{"formula": "In2MgN2", "sg": "R-3m", "xc": "r²SCAN", "total magnetic moment per atom [μ_B/atom]": 0.0}
{"formula": "ordered W0.5Mo0.5SeS", "sg": "P-6m2", "xc": "r2SCAN+rVV10", "compression modulus [GPa]": 54}
{"formula": "Li12SiCl16", "sg": "I-43m", "xc": "r²SCAN", "theoretical density [g/cm³]": 2.06, "signed distance to the hull of all other phases (positive above) [meV atom⁻¹]": 71, "cohesion energy [eV atom⁻¹]": 3.42}
{"formula": "NiFeSb6", "sg": "C2/m", "measured": "Fe0.5Ni0.5Sb3 (alloy, skutterudite, Im-3): density = 7.47 g/cm³ (298 K, X-ray density)", "xc": "r²SCAN", "theoretical density [g/cm³]": 7.45, "signed distance to the hull of all other phases (positive above) [meV atom⁻¹]": -5, "cohesion energy [eV atom⁻¹]": 3.15, "DOS at the Fermi level [per eV per atom]": 0.00}
{"formula": "SnTiO4", "sg": "Cmmm", "xc": "r²SCAN", "compression modulus [GPa]": 221}
{"formula": "Rh40CsTe8", "sg": "P4/mmm", "xc": "r2SCAN+rVV10", "compression modulus [GPa]": 45}
{"formula": "RuAuAl2", "sg": "P4/mmm", "xc": "r²SCAN", "E_form [eV atom⁻¹]": -0.6}
{"formula": "BeLiSb", "sg": "P4/nmm", "case": "H interstitial", "xc": "a hydrogen-like model (on r2SCAN's band mass)", "remark": "a hydrogen-like estimate", "deepest defect level measured from the nearest band edge [eV]": 0.01, "energy of the defect's acceptor level (E_VBM = 0) [eV]": 0.01}
{"formula": "LiAl5Sb4Te2", "sg": "C2", "xc": "HSE", "computed minimum direct band gap [eV]": 1.94, "computed band gap including spin-orbit coupling [eV]": 1.68}
{"formula": "Na8GdGa6Ge5O24(CH4)(BH4)", "sg": "P2", "xc": "r²SCAN", "shear modulus [GPa]": 16, "elastic modulus [GPa]": 41}
{"formula": "Be2Sc2Al4O11", "sg": "C2/c", "case": "(100) surface", "xc": "r²SCAN", "surface energy γ [J/m2]": 1.5}
{"formula": "(011) TaThN3 surface", "sg": "Pnma", "xc": "GGA-PBEsol", "surface energy γ [J/m2]": 1.2}